First-principles data

MnCo2 (Cmcm)
functional: vdW-DF2
density of states within about 0.2 eV of the Fermi level: 1.192 states/eV per atom

Co5FeZr6 (010) (No. 65), film 20.0 angstroms in thickness
functional: HISS
density of states within about 0.2 eV of the Fermi level: 0.376 states/eV per atom
spin polarisation near the Fermi level: 26.46 %
largest spin moment on one atom: 2.226 μB

MgRuCoSi (F-43m), (110) surface, 8.2 Å film
functional: DFT (r2SCAN)
density of states within about 0.2 eV of the Fermi level: 0.729 states/eV per atom

Al9Nb2Ta (100) (No. 12), film 4.3 angstroms in thickness
functional: DFT (PBEsol)
density of states within about 0.2 eV of the Fermi level: 1.197 states/eV per atom